DFT (LDA) run on NbRuB (P-62m, hexagonal) finished: density of states within about 0.4 eV of the Fermi level = 0.576 states/eV per atom
DFT-r2SCAN run on Ru₂Ir (Immm, orthorhombic) finished: volume = 13.7 Å³ per atom